Simulation summary

B interstitial at the (011) twin boundary of C54-type TiSi2, one solute atom per 1.13 nm², with a the shortest axis and c the longest by RPBE (remark: not checked against measurements) -> lowest segregation energy relative to an interstitial site in bulk TiSi2 (negative = favored) -0.10 eV
interstitial O at the coincidence interface of C54 TiSi2(001) with Ta-terminated WC-type TaN(0001), one solute atom per 1.38 nm², matched at 7:19 surface cells, rotated by 4.2°, TaN strained by -1.2% and -1.8%, with a the shortest axis and c the longest by r2SCAN (remark: not checked against measurements; an idealized interface, with no sites tried inside the TaN; the host has moments that may be an artifact) -> lowest segregation energy relative to an interstitial site in bulk TiSi2 (negative = favored) -2.44 eV
interstitial N at the coincidence interface of C54 TiSi2(001) with two sheets of graphene, most stable interstitial site, one solute atom per 0.59 nm², matched at 1:4 surface cells, rotated by 0.1°, graphene strained by -2.8% and -3.4%, with a the shortest axis and c the longest by r2SCAN+rVV10 (remark: not checked against measurements; an idealized interface, with no sites tried inside the graphene) -> ΔE for moving the solute from an interstitial site in bulk TiSi2 to the segregation site (negative = downhill) -1.93 eV
interstitial H at the metastable form of the coincidence interface of C54 TiSi2(001) with N-terminated TiN(111), one solute atom per 1.38 nm², matched at 7:19 surface cells, rotated by 4.2°, TiN strained by -3.1% and -3.6%, with a the shortest axis and c the longest by PBEsol (remark: not checked against measurements; an idealized interface, with no sites tried inside the TiN; the clean interface may be only metastable) -> lowest segregation energy relative to an interstitial site in bulk TiSi2 (negative = favored) -0.65 eV
interstitial C at the coincidence interface of C54 TiSi2(001) with Si-terminated 3C-SiC(111), one solute atom per 0.59 nm², matched at 3:7 surface cells, rotated by 10.7°, SiC strained by 1.6% and 1%, with a the shortest axis and c the longest by PBEsol (remark: not checked against measurements; an idealized interface, with no sites tried inside the SiC) -> lowest segregation energy relative to an interstitial site in bulk TiSi2 (negative = favored) -1.37 eV